crystal; symmetry; method; N(EF) [per eV per atom]
Hf5Ru4In; P4/mmm; r²SCAN; 0.34
tetragonal Ca2Pd5P2; P4/mmm; r²SCAN; 0.24
hexagonal Ni3AlB; P6_3/mmc; r²SCAN; 0.53
tetragonal FeRhIr2; I4/mmm; r²SCAN; 0.71
Ti4SiN2S; P-6m2; r²SCAN; 0.56
tetragonal YAsSe; P4/nmm; r²SCAN; 0.12
cubic Na6AgBr8; Fm-3m; r2SCAN+rVV10; 0.35
tetragonal Ba2Pt3CuGa4; P-4m2; r²SCAN; 0.51
tetragonal Mo2Rh9Pd; P4/mmm; r²SCAN; 0.78
orthorhombic SrIr2In5; Immm; r²SCAN; 0.46
cubic EuPdSi; P2_13; r²SCAN; 0.48
Ba8AgO2; C2/c; r2SCAN+rVV10; 0.79
TbRhIn; P-62m; r²SCAN; 0.60
tetragonal LaPdGe3; I4mm; r²SCAN; 0.23
tetragonal MgAu5Ge; P4/mmm; r²SCAN; 0.34
MoPd14Cu; P4/mmm; r²SCAN; 0.96